First-principles data

Compound & Space group & Theory & Misfit strain for the best symmetry-preserving match to GaN(0001) [%] & Area of the smallest interface cell matching the GaN(0001) substrate to within 2% [Å²] & in-plane strain for the best simple symmetry-conserving match to (0001)-oriented GaN [%] & Lattice mismatch strain with the GaN(0001) substrate at the best simple match [%] \\
\hline
sodium cyanate & R3m, #160 & r²SCAN & 2.7 & 79 & 11.1 & 11.1 \\
half-Heusler niobium iron antimonide & - & r²SCAN & 12.3 & 61 & 24.0 & 16.8 \\